- diamond cubic Si [Fd-3m], interstitial Fe, charge +1, spin 3/2, about C3v symmetry, nucleus: Si with 4 Si at 2.35 to 2.36 Å, 4.53 Å from the atom with the most spin, mean of 3 alike: DD-PBE0 on HSE06 geometries (remark: the isotropic part lacks core polarization) isotropic ²⁹Si hyperfine coupling a -2.35 MHz, axial ²⁹Si hyperfine coupling b (A∥ = a + 2b) -0.38 MHz